{"compound": "cubic MgYCu2", "space_group": "Fm-3m", "system": "lanthanum atom occupying an yttrium lattice site, 1 in 8", "method": "r2SCAN", "lattice parameter a [angstrom]": 6.647, "average distance from the dopant site to its 8 nearest neighbors [angstrom]": 2.956, "relative change in volume per atom [%]": 1.438}